Simulation summary

Within r2SCAN on r2SCAN+rVV10 geometries, a surface Hf atom (bonded to 6 O and H; 0.9 Å below the adsorbate-free surface's top heavy atom) beside reacted B2H6 (rearranged) on bare monoclinic HfO2(-111) (coverage 0.76 per nm²) (remark: other products may be lower) is found to have an atoms-in-molecules (AIM) charge on Hf in the ground state of 2.62 e and a Bader charge on core-ionised Hf, counting the hole's positive charge of 2.74 e.